Computed values

SrLa2InN (P4/mmm), neutral lanthanum-on-strontium antisite defect, 30-atom cell, from the pure elements / SevenNet-0 (machine-learned potential) / ΔEf: -0.51 eV
Ca3Au4Zn2In2 (P-3m1), neutral In-on-Zn antisite, 33-atom cell, from the pure elements / MACE-MPA-0 (machine-learned potential) / ΔEf: -0.09 eV
YScN2 (C2/m), neutral Y vacancy (site 1 of 2), 32-atom cell, from the pure elements / HSE06 hybrid DFT (remark: doubtful: it includes the strain energy of another functional's geometry) / ΔEf: 10.67 eV
pyrite CuS2, neutral copper-on-sulfur antisite defect, 24-atom cell, S-rich / DFT (PBEsol) / ΔEf: 1.86 eV
Rh2Pd7 (P-31m), neutral Rh-on-Pd antisite (next to 6 Pd and 6 Rh), 27-atom cell, Pd-rich / DFT (PBEsol) / ΔEf: -0.13 eV
FeMn2S4 (Cm), neutral sulfur vacancy (site 3 of 3), 28-atom cell, from the pure elements / PET-OMat-S (machine-learned potential) (remark: doubtful) / ΔEf: 2.20 eV
Sc2BiSbTe6 (Cm), neutral tellurium vacancy (site 4 of 6), 30-atom cell, from the pure elements / r2SCAN+D3(BJ)-ATM / ΔEf: 2.76 eV
MgZnGa4O8 (C2/m), neutral oxygen vacancy (next to 3 Ga and 1 Mg), 28-atom cell, from the pure elements / r2SCAN+rVV10 / ΔEf: 5.63 eV
BaFeS2O8 (P-3), neutral O vacancy (4-fold site), 36-atom cell, from the pure elements / HSE06 hybrid DFT (remark: doubtful: it includes the strain energy of another functional's geometry) / ΔEf: 2.88 eV
PtAl8 (I4/mmm), neutral aluminum vacancy (next to 11 Al and 1 Pt), 27-atom cell, Al-rich / PET-OMAD-S (machine-learned potential) / ΔEf: 0.58 eV
HfNb6AlC4 (P-6m2), neutral Hf-on-Nb antisite (site 2 of 3), 48-atom cell, from the pure elements / r2SCAN meta-GGA / ΔEf: -0.44 eV
LaZnGa3 (P-1), neutral Zn vacancy, 30-atom cell, from the pure elements / PET-MAD-S 1.6 (machine-learned potential) / ΔEf: 0.40 eV